DFT results

compound  system  method  remark  shortest pseudocubic lattice parameter [Å]  intermediate axis length of the pseudocubic unit cell [Å]  maximum pseudocubic lattice parameter [Å]
monoclinic P21/c Hf0.5Zr0.5O2 with 3.12% Si substitution on the cation sublattice and 1.56% uncompensated vacancies on the O sublattice  zero stress, one Zr16Hf15SiO63 special quasirandom structure (SQS)  r²SCAN+rVV10  not checked against measurements  5.090  5.184  5.284
monoclinic (P21/c) Hf0.5Zr0.5O2 with Ga on 6.25% of the cation sites and compensating vacancies on 1.56% of the O sites  clamped to the polar phase's (001) plane at -3% biaxial strain, in its own lowest orientation, one quasi-random Hf15Zr15Ga2O63 cell  LDA  not checked against measurements  4.836  5.030  5.350
Sc-Nb co-doped Pbcn ZrO2 (12.5 cat.% Sc, 12.5 cat.% Nb)  zero stress, one Zr24Sc4Nb4O64 special quasirandom structure (SQS)  PBEsol  not checked against measurements  4.936  5.178  5.677
non-polar orthorhombic (Pbcn) HfO2 with Ce on 12.5% of the cation sites, with the dopants clustered on neighbouring sites  relaxed lattice, Hf28Ce4O64 simulation cell  r²SCAN+rVV10  -  4.999  5.219  5.659
polar orthorhombic (Pca21) ZrO2 with Ba on 3.12% of the cation sites and compensating vacancies on 1.56% of the O sites  clamped to the polar phase's (001) plane at -2% biaxial strain, in its own lowest orientation, one quasi-random Zr31BaO63 cell  PBEsol  not checked against measurements  4.951  5.170  5.295
monoclinic P21/c Hf0.5Zr0.5O2 with 6.25% cation-site Y doping and 1.56% of O sites vacant for charge compensation  Hf15Zr15Y2O63 SQS supercell, one configuration, matched to the polar phase's (001) plane at -1% biaxial strain, own lowest-energy orientation  LDA  not checked against measurements  4.962  5.155  5.295
antipolar orthorhombic Pbca Hf0.5Zr0.5O2 with cation fractions of 12.5% lutetium and 12.5% tantalum  zero stress, one Hf12Zr12Lu4Ta4O64 special quasirandom structure (SQS)  r²SCAN+rVV10  not checked against measurements  5.013  5.072  5.235
antipolar orthorhombic (Pbca) ZrO2 with Y on 12.5% of the cation sites and Mo on 6.25% of the cation sites  stress-free, one quasi-random Zr26Y4Mo2O64 cell  PBEsol  not checked against measurements  5.053  5.096  5.266
monoclinic (P21/c) HfO2 with Nd on 18.8% of the cation sites and compensating vacancies on 4.69% of the O sites  stress-free, one quasi-random Hf26Nd6O61 cell  r²SCAN  not checked against measurements  5.209  5.251  5.348
monoclinic P21/c ZrO2 with 12.5% cation-site Cr doping and 3.12% of O sites vacant for charge compensation  zero stress, one Zr28Cr4O62 special quasirandom structure (SQS)  r²SCAN  not checked against measurements  5.103  5.207  5.265
monoclinic P21/c HfO2 with 6.25% cation-site Mg doping and 3.12% of O sites vacant for charge compensation  zero stress, one Hf30Mg2O62 special quasirandom structure (SQS)  LDA  not checked against measurements  5.059  5.108  5.222
tetragonal polymorph of HfO2 (P42/nmc) with 6.25% of its cation sites taken by Gd and 6.25% by Ta  zero stress, one Hf28Gd2Ta2O64 special quasirandom structure (SQS)  r²SCAN  not checked against measurements; the tetragonal cell is distorted, and is tetragonal only on average  5.087  5.090  5.222
Ga,Sc-codoped m-ZrO2 (P21/c), 3.12% Ga and 3.12% Sc per cation site, compensating V_O on 1.56% of O sites  zero stress, one Zr30GaScO63 special quasirandom structure (SQS)  r²SCAN  not checked against measurements  5.155  5.211  5.314
P21/c monoclinic phase of Hf0.5Zr0.5O2 with N dopants at 3.12% of anion sites and charge-neutralizing O vacancies at 1.56% of sites  Hf16Zr16O61N2 SQS supercell, one configuration, matched to the polar phase's (001) plane at 0% biaxial strain, own lowest-energy orientation  r²SCAN  not checked against measurements  5.053  5.262  5.306
monoclinic P21/c ZrO2 with 3.12% cation-site Be doping and 1.56% of O sites vacant for charge compensation  Zr31BeO63 SQS supercell, one configuration, matched to the polar phase's (001) plane at +2% biaxial strain, own lowest-energy orientation  r²SCAN  not checked against measurements  5.144  5.191  5.391
Y,Ti-codoped m-ZrO2 (P21/c), 6.25% Y and 3.12% Ti per cation site, compensating V_O on 1.56% of O sites  zero stress, one Zr29Y2TiO63 special quasirandom structure (SQS)  r²SCAN  not checked against measurements  5.179  5.226  5.335